{"formula": "monoclinic ordered ZrMoSi0.25Ge0.75", "sg": "Pm", "xc": "hybrid DFT (HSE06)", "remark": "doubtful: it includes the strain energy of another functional's geometry", "energy of mixing from ZrMoSi and ZrMoGe in the Pnma structure [meV/atom]": -0.669}